Simulation summary

Q: What does GGA-PBE give for monoclinic WGePbO₆ in P2 (at 1 GPa)?
A: The hole effective mass (harmonic mean over directions) is 2.667 m₀.

Experimentally, InN (P63mc) has a band gap of 0.7 eV (300 K, direct).
Task: estimate the AM05 result for hexagonal indium nitride (InN) in P6̄m2.
Answer: calculated electronic band gap 0.00 eV